Computed values

Formula; Symmetry; Theory; Result
monoclinic RbCrV2O7; P2/c; r2SCAN+rVV10; formation energy per atom -2.57 eV per atom
trigonal Pt2Bi3Te; P-3m1; r2SCAN+D4; magnetization M 0.00 μB per atom
tetragonal CaSnSe2(111) surface; P4/mmm; r²SCAN; surface energy γ 0.42 J m-2
monoclinic ordered Ga0.25Al0.75N; Cm; r²SCAN; "G 127 GPa; modulus of elasticity 317 GPa"